Calculated properties

We ran DFT (PBEsol) on interstitial F next to a vacancy of Zr in Al3Zr (space group I4/mmm) (D023 structure) (remark: not checked against measurements) and found that its formation energy above that of the most favorable F site, at the Al-rich extreme where the formation energy of a native defect falls to zero is 0.00 eV, its formation energy above that of the most favorable F site, at the Zr-rich extreme where the formation energy of a native defect falls to zero is 1.38 eV and its relative formation energy of F (most stable site = 0) at chemical potentials midway between the two limits is 0.08 eV.

We ran DFT (PBEsol) on F substituting for Si in an off-center position in ZrSi$_{2}$ (space group Cmcm) (4c Si position, closest atom Si at 2.60 Å) (remark: not checked against measurements) and found that its formation energy above that of the most favorable F site, at the Zr-rich extreme where the formation energy of a native defect falls to zero is 0.09 eV and its relative formation energy of F (most stable site = 0) at chemical potentials midway between the two limits is 0.09 eV.